First-principles data

Crystal	Space group	Method	Remark	Result	measured
orthorhombic Sc11Pt4Ga9	Cmmm	r2SCAN meta-GGA	-	scandium 3d density of states at the Fermi energy per eV per scandium atom 0.60; platinum 5d density of states at the Fermi energy per eV per platinum atom 0.12; gallium 4s density of states at the Fermi energy per eV per gallium atom 0.027; gallium 4p density of states at the Fermi energy per eV per gallium atom 0.23	-
triclinic Fe5Ti3O12	P1	r²SCAN+U	-	Pugh's ductility index (B/G) 2.53; longitudinal elastic wave velocity (vl) 7.68 km/s; vt 3.91 km/s; mean acoustic wave velocity 4.38 km/s; Debye temp. 596 K; κph,min 1.8 W m⁻¹ K⁻¹	-
Na6Au2Ga	R-3m	r2SCAN meta-GGA	-	volume per atom 25 Å³ per atom	-
Rb3Sc2US6	C2/m	r²SCAN+rVV10	-	mean Bader effective charge QB of Rb 0.79 e; mean Bader effective charge QB of Sc 1.87 e; mean Bader effective charge QB of U 1.97 e; mean Bader effective charge QB of S -1.35 e	-
hexagonal Sr2CoCuP2	P-6m2	r2SCAN meta-GGA	-	elastic modulus c11 143 GPa; elastic modulus c12 33.0 GPa; elastic modulus c13 38.2 GPa; elastic modulus c33 111 GPa; elastic modulus c44 40.9 GPa	-
monoclinic Er2S3	P21/m	r2SCAN meta-GGA	4f levels left out	convex hull distance ΔE_hull 17 meV atom⁻¹; density 6.38 g/cm3	Er2S3 (monoclinic, P21/m): density 6.07 g/cm³ (298 K)
tetragonal Pt9AgZn2	P4/mmm	r2SCAN meta-GGA	-	mean imaginary part of the interband dielectric function from 800 to 2500 nm 56	-
rhombohedral KFe3Cl12	R3c	r²SCAN+U+rVV10	-	formation energy per atom -0.9 eV atom⁻¹	-